Within LDA+U, FeGa2O4 in P-3m1 is found to have a magnetization M of 0.58 Bohr magnetons per atom.
Within WC, AuNi in P4/nmm (at 4 gigapascals) is found to have a magnetization M of 0.24 Bohr magnetons per atom.